First-principles data

Ga dangling bond (backed by two As and one O) with added Cl near the interface of Al2O3 on Ga-terminated GaAs(001), 0.5 Å from interface 2 on the GaAs side, bottom cation-terminated GaAs(001) surface in contact with Al$_2$O$_3$ by HISS (remark: one site in one model; shallow levels aren't counted; a lower structure may be missing) => stable charge across the gap of GaAs 0.00 e